crystal  space group  system  theory  energy change upon NH3 adsorption on a metal or metalloid ion [eV]
MgAl2O4 spinel  Fd-3m  (110) surface, on: cation  r2SCAN  -1.69
Lu3AlO6  Cmc21  (110) surface, on: cation  r2SCAN  -1.08